DFT results

formula & symmetry & system & theory & remark & specific surface energy [J/m^2] \\
\hline
BiBaCsTeO6 & F-43m, No. 216 & (111)-oriented surface & r²SCAN & perhaps lowered by a distortion & 0.60 \\